{"compound": "YFe₂Al₃", "space_group": "P6/mmm", "method": "DFT-PBE", "largest spin moment on one atom [μB]": 1.600}
{"compound": "NaCuH₂S₂", "space_group": "Pccm", "method": "DFT-PBE", "volume [Å³ per atom]": 17.1}
{"compound": "CaCO3", "space_group": "Pnma", "system": "+1% biaxial strain in the (010) plane", "method": "DFT-PBE", "theoretical band gap [eV]": 4.68}
{"compound": "B2AlP2As", "space_group": "P3m1", "method": "PBE+D3", "remark": "without LO-TO splitting", "highest zone-center phonon frequency [cm⁻¹]": 754}
{"compound": "GaSb", "system": "(001) biaxial strain, ε = -1%", "method": "SevenNet-l3i5 (machine-learned potential)", "volume [Å³ per atom]": 29.0}
{"compound": "Ga4NSb3", "space_group": "P-43m", "method": "DFT-PBEsol", "volume [Å³ per atom]": 23.3}
{"compound": "ScZr₂V", "space_group": "Pmm2", "method": "PET-OMat-S (machine-learned potential)", "shear modulus (Hill average) [GPa]": 20.57, "Young's modulus (Hill average) [GPa]": 56.06, "Poisson's ratio (Hill average)": 0.363, "longitudinal speed of sound in a polycrystal [km/s]": 4.188, "transverse speed of sound in a polycrystal [km/s]": 1.944, "elastic Debye temperature [K]": 235.4}
{"compound": "ordered AlP₀.₂₅As₀.₇₅", "space_group": "Cm", "method": "DFT-PBE", "remark": "doubtful", "mean electron effective mass [electron masses]": 0.32}
{"compound": "Mo₈N₅", "space_group": "P4̄m2", "method": "r²SCAN+rVV10", "remark": "doubtful: it includes the strain energy of another functional's geometry", "formation energy [eV per atom]": -0.39}
{"compound": "CuO", "space_group": "P4₂/mmc", "system": "sheared by +3% between the [110] and [001] axes", "method": "DFT-PBE", "mean distance to the nearest neighbour [Å]": 1.954, "shortest distance from Cu to its first shell of neighbours [Å]": 1.954, "longest distance from Cu to its first shell of neighbours [Å]": 1.962}
{"compound": "Na3Cr3GeO8", "space_group": "P2/m", "method": "PET-OMat-S (machine-learned potential)", "volume [Å³ per atom]": 11.4}
{"compound": "Hf₂Zr₂NbN₅", "space_group": "R3m", "system": "(0001) biaxial strain, ε = -3%", "method": "DFT-PBE", "density of states within about 0.2 eV of the Fermi level [states/eV per atom]": 0.317, "energy relative to the unstrained cell [meV/atom]": 30.20, "mean in-plane stress, positive in tension [GPa]": -13.79}
{"compound": "Li₂FeCuO₄", "space_group": "I4̄m2", "method": "DFT-PBEsol", "density of states within about 0.2 eV of the Fermi level [states/eV per atom]": 0.564, "spin polarisation near the Fermi level [%]": -27.32, "largest spin moment on one atom [μB]": 2.791}
{"compound": "In₂Ga₅As₇", "space_group": "P1", "system": "(100) biaxial strain, ε = +1.2%", "method": "PET-MAD-S 1.6 (machine-learned potential)", "energy relative to the unstrained cell [meV/atom]": 2.871, "mean in-plane stress, positive in tension [GPa]": 1.483}
{"compound": "orthorhombic PdSi", "system": "(001) in-plane biaxial strain of +1.5%, no out-of-plane cell relaxation", "method": "PET-OMAD-S (machine-learned potential)", "energy relative to the unstrained cell [meV/atom]": 6.576, "mean in-plane stress, positive in tension [GPa]": 4.577}
{"compound": "Ga6AlP2As5", "space_group": "Cm", "method": "DFT-PBE", "shortest distance from Al to its first shell of neighbours [Å]": 2.393, "longest distance from Al to its first shell of neighbours [Å]": 2.478}
{"compound": "Ga₄PAsSb₂", "space_group": "Pm", "method": "DFT-PBE", "lowest optical phonon at the zone centre (negative if imaginary) [cm⁻¹]": 49.37}
{"compound": "CdZnS2", "space_group": "R3m", "method": "GW (G₀W₀@PBEsol)", "theoretical band gap [eV]": 2.35}
{"compound": "Ru₃PtRh₂", "space_group": "P3m1", "method": "SCAN", "density of states at the Fermi level [states/eV per atom]": 1.101}
{"compound": "Bi₂Sb₂Se₃Te₃", "space_group": "Cm", "system": "uniaxially strained by -3% along [010]", "method": "PBE+D3(BJ)", "volume [Å³ per atom]": 29.6}
{"compound": "CoZn", "space_group": "P6̄m2", "system": "(0001) biaxial strain, ε = +2.25%", "method": "DFT-PBEsol", "density of states within about 0.2 eV of the Fermi level [states/eV per atom]": 1.155, "mean Fermi velocity [10⁵ m/s]": 2.503, "spin polarisation near the Fermi level [%]": -63.53, "largest spin moment on one atom [μB]": 1.324, "mean in-plane stress, positive in tension [GPa]": 6.377}
{"compound": "VPtNi", "space_group": "Imm2", "method": "DFT-r2SCAN", "density of states within about 0.2 eV of the Fermi level [states/eV per atom]": 0.745, "mean Fermi velocity [10⁵ m/s]": 3.823}
{"compound": "In₄Ga₃As₃Sb₄", "space_group": "Cm", "method": "PET-OMat-S (machine-learned potential)", "shear modulus (Hill average) [GPa]": 24.66, "Young's modulus (Hill average) [GPa]": 62.33, "Poisson's ratio (Hill average)": 0.264, "Vickers hardness (empirical estimate) [GPa]": 3.724, "longitudinal speed of sound in a polycrystal [km/s]": 3.794, "transverse speed of sound in a polycrystal [km/s]": 2.149}
{"compound": "Cu₄NF", "space_group": "P4̄3m", "method": "DFT-PBEsol", "remark": "without LO-TO splitting", "highest zone-center phonon frequency [cm⁻¹]": 698}
{"compound": "Si₂CO₆", "space_group": "C222", "method": "mBJ", "remark": "doubtful", "hole mass (harmonic mean over directions) [m_e]": 3.342}
{"compound": "GdScTe2", "space_group": "R-3m", "system": "-0.8% uniaxial strain along [1-100]", "method": "DFT-PBEsol", "remark": "doubtful", "density of states within about 0.2 eV of the Fermi level [states/eV per atom]": 1.026, "spin polarisation near the Fermi level [%]": -45.36}
{"compound": "Ga₂NP", "space_group": "P3m1", "method": "DFT-PBE", "lattice constant a [Å]": 3.555, "lattice constant c [Å]": 5.899, "density [g/cm³]": 4.744, "mean distance to the nearest neighbour [Å]": 2.090, "shortest distance from N to its first shell of neighbours [Å]": 1.978, "longest distance from N to its first shell of neighbours [Å]": 2.126}
{"compound": "Hf₃SSe₅", "space_group": "P3m1", "system": "under 4 GPa pressure", "method": "PBE0", "remark": "doubtful: the step to a band edge, which was taken from another method's bands, may not hold here", "theoretical band gap [eV]": 1.12}
{"compound": "YLuO₃", "space_group": "R3̄c", "method": "HSE06@PBE", "theoretical band gap [eV]": 5.32}
{"compound": "Cd₄SSeTe₂", "space_group": "P4̄2m", "method": "DFT-PBEsol", "mean electron effective mass [electron masses]": 0.05}
{"compound": "InGa3O6", "space_group": "R3", "system": "+2.4% biaxial strain in the (0001) plane, other dimensions held", "method": "DFT-PBEsol", "mean distance to the nearest neighbour [Å]": 1.988, "shortest distance from Ga to its first shell of neighbours [Å]": 1.960, "longest distance from Ga to its first shell of neighbours [Å]": 2.147}
{"compound": "ZnIn₂Se₄", "space_group": "Aem2", "system": "(001) in-plane biaxial strain of +2.4%, no out-of-plane cell relaxation", "method": "PET-MAD-S 1.6 (machine-learned potential)", "energy relative to the unstrained cell [meV/atom]": 7.044, "mean in-plane stress, positive in tension [GPa]": 1.621}